Computed values

| formula | space group | system | theory | remark | result |
|---|---|---|---|---|---|
| monoclinic CaN2Cl2 | C2/m | - | rVV10 | - | computed band gap 5.34 eV |
| delta-AuSn | P63/mmc | +2.4% biaxial strain in the (0001) plane, other dimensions held | HSE06 | - | lowest optical phonon at the zone centre (negative if imaginary) 42.21 cm⁻¹ |
| trigonal Cd6S5Te | P3m1 | - | PET-OMat-S (machine-learned potential) | - | shear modulus (Hill average) 16.40 GPa; Young's modulus (Hill average) 44.24 GPa; elastic constant C11 70.94 GPa; elastic constant C12 39.79 GPa; elastic constant C13 33.80 GPa; elastic constant C33 82.87 GPa |
| NaLi2AcP2 | P-3m1 | - | SCAN+rVV10 | doubtful: the cell isn't fully relaxed | volume 20.0 Å³/atom |